First-principles data

GGA-PBEsol gives SrCa3Te4 (space group Pm-3m) a density of 4.592 g/cm³, a mean distance to the nearest neighbour of 3.190 Å, a lattice constant a of 6.380 Å, a mean distance from Sr to its 6 nearest neighbours of 3.190 Å and a mean distance from Ca to its 6 nearest neighbours of 3.190 Å.
WC predicts that MoHfC (space group P3m1) has a calculated band gap of 0.0 eV.
SCAN gives wurtzite CdS (space group P63mc) a calculated smallest direct gap of 1.564 eV. When it is measured, the band gap is 2.42 eV (wurtzite, at Γ).
TASK gives NaCl-type cesium fluoride (P = 1 GPa) a mean electron mass of 0.58 m_e.